DFT results

LaCuGa2Al (I-4m2) / PBEsol (remark: without LO-TO splitting) / maximum zone-center phonon frequency (no LO-TO splitting): 295 cm-1